[DFT (r2SCAN)] Mg3B2O2 (space group R-3m, rhombohedral): density = 3.16 g/cm³, energy above competing phases = 61 meV/atom, cohesive energy = 5.03 eV/atom, states at Fermi level = 0.08 per eV per atom
[DFT (r2SCAN)] NbPd2 (space group Immm): density = 10.87 g/cm³, energy above competing phases = -34 meV/atom, cohesive energy = 5.31 eV/atom, states at Fermi level = 0.58 per eV per atom
[DFT (r2SCAN)] Li2Tl2GeS4 (space group C222, orthorhombic): density = 4.72 g/cm³, energy above competing phases = 19 meV/atom, cohesive energy = 3.40 eV/atom
[DFT (r2SCAN)] SrCuGa (space group Pnma, orthorhombic): density = 5.62 g/cm³, energy above competing phases = 77 meV/atom, cohesive energy = 3.12 eV/atom, states at Fermi level = 0.43 per eV per atom
[DFT (r2SCAN)] Y9Al (space group Cmmm, orthorhombic): density = 4.36 g/cm³, energy above competing phases = 42 meV/atom, cohesive energy = 4.13 eV/atom, states at Fermi level = 1.10 per eV per atom
[DFT (r2SCAN)] BaCuB2O5 (space group C2): density = 4.24 g/cm³, energy above competing phases = 17 meV/atom, cohesive energy = 6.02 eV/atom
[r2SCAN+rVV10] CuGa3As2Te2 (space group P-4m2): density = 5.71 g/cm³, energy above competing phases = 16 meV/atom, cohesive energy = 3.41 eV/atom
[DFT (r2SCAN)] B2Se3 (space group R32, rhombohedral): density = 2.65 g/cm³, energy above competing phases = 54 meV/atom, cohesive energy = 4.15 eV/atom
[DFT (r2SCAN)] KNa2Ba2H5Br2 (space group I4/mmm, tetragonal): density = 3.32 g/cm³, energy above competing phases = 48 meV/atom, cohesive energy = 2.75 eV/atom
[DFT (r2SCAN)] Na3GaO3 (space group C2/m, monoclinic): density = 3.31 g/cm³, cohesive energy = 3.87 eV/atom
[DFT (r2SCAN)] HoCuO2 (space group P2_1/c, monoclinic): density = 7.98 g/cm³
[r2SCAN+rVV10] InAl6Sb7 (space group P63): density = 4.49 g/cm³, energy above competing phases = 8 meV/atom, cohesive energy = 3.42 eV/atom
[DFT (r2SCAN)] CsHf10RhZn3Bi4 (space group P4mm, tetragonal): density = 10.76 g/cm³, energy above competing phases = 44 meV/atom, cohesive energy = 4.70 eV/atom, states at Fermi level = 0.61 per eV per atom
[DFT (r2SCAN)] EuMg2Au4 (space group I4/mmm): density = 11.70 g/cm³, energy above competing phases = 6 meV/atom, cohesive energy = 3.45 eV/atom, states at Fermi level = 0.38 per eV per atom
[r2SCAN+rVV10] Pm2Sn2O7 (space group Fd-3m): density = 7.25 g/cm³, energy above competing phases = -123 meV/atom
[r2SCAN+rVV10] LaPtGa (space group Pnma, orthorhombic): density = 10.50 g/cm³, energy above competing phases = -24 meV/atom, cohesive energy = 5.58 eV/atom, states at Fermi level = 0.51 per eV per atom
[DFT (r2SCAN)] Sr4Co3O10 (space group P2_1/c, monoclinic): density = 5.48 g/cm³, energy above competing phases = -2 meV/atom, cohesive energy = 5.08 eV/atom
[DFT (r2SCAN)] LiMgScTeO6 (space group R3, rhombohedral): density = 4.61 g/cm³, energy above competing phases = 13 meV/atom, cohesive energy = 5.08 eV/atom
[r2SCAN+U] Sr2IrVO6 (space group I4/m, tetragonal): density = 7.29 g/cm³
[DFT (r2SCAN)] RhCu7Al6 (space group R-3m): density = 6.61 g/cm³, cohesive energy = 4.23 eV/atom, states at Fermi level = 0.223 per eV per atom
[DFT (r2SCAN)] YAu4 (space group I4/m): density = 15.21 g/cm³, energy above competing phases = -6 meV/atom, cohesive energy = 4.18 eV/atom, states at Fermi level = 0.30 per eV per atom
[DFT (r2SCAN)] SnGe9 (space group I-4): density = 5.38 g/cm³, energy above competing phases = 14 meV/atom, cohesive energy = 3.79 eV/atom
[DFT (r2SCAN)] NaCu6Rh9O18 (space group C2/m): density = 6.53 g/cm³, energy above competing phases = 29 meV/atom, cohesive energy = 4.53 eV/atom, states at Fermi level = 0.30 per eV per atom
[DFT (r2SCAN)] Co3InN (space group Pm-3m): density = 9.10 g/cm³, energy above competing phases = 41 meV/atom, cohesive energy = 4.27 eV/atom, states at Fermi level = 0.31 per eV per atom